- YSc3Ni2 (space group C2/m, No. 12): r2SCAN mean Bader charge (Y) 1.36 e, mean Bader charge (Sc) 1.03 e, mean Bader charge (Ni) -2.23 e
- thortveitite-type calcium pyroarsenate (space group C2/m, No. 12): r2SCAN mean Bader charge (Ca) 1.66 e, mean Bader charge (As) 2.89 e, mean Bader charge (O) -1.30 e
- Th3Bi4 (space group I-43d, No. 220): r²SCAN+rVV10 mean Bader charge (Th) 1.69 e, mean Bader charge (Bi) -1.27 e
- Ag2SnF6 (space group P21/c): r2SCAN mean Bader charge (Ag) 0.82 e, mean Bader charge (Sn) 2.81 e, mean Bader charge (F) -0.74 e
- Hf2Co2Ni (space group Immm, No. 71): r2SCAN mean Bader charge (Hf) 1.47 e, mean Bader charge (Co) -1.11 e, mean Bader charge (Ni) -0.72 e
- Ba8PdAu2In (space group P2/m, No. 10): r2SCAN mean Bader charge (Ba) 0.93 e, mean Bader charge (Pd) -1.81 e, mean Bader charge (Au) -1.78 e, mean Bader charge (In) -2.10 e
- Rb6ReP4 (space group P6_3mc, No. 186): r²SCAN+rVV10 mean Bader charge (Rb) 0.70 e, mean Bader charge (Re) 0.52 e, mean Bader charge (P) -1.16 e
- Y3ZnAl3Si2 (space group P-62m, No. 189): r2SCAN mean Bader charge (Y) 1.53 e, mean Bader charge (Zn) -1.41 e, mean Bader charge (Al) 0.48 e, mean Bader charge (Si) -2.31 e
- Sr3Cu (space group P6_3/mcm, No. 193): r²SCAN+rVV10 mean Bader charge (Sr) 0.71 e, mean Bader charge (Cu) -2.14 e
- Sc3CoC4 (space group Immm): r2SCAN mean Bader charge (Sc) 1.67 e, mean Bader charge (Co) 0.12 e, mean Bader charge (C) -1.28 e
- NbAl (space group Cmmm, No. 65): r2SCAN mean Bader charge (Nb) 0.06 e, mean Bader charge (Al) -0.06 e
- Ti2Ni2Sn (space group P42/mnm): r2SCAN mean Bader charge (Ti) 1.36 e, mean Bader charge (Ni) -1.14 e, mean Bader charge (Sn) -0.44 e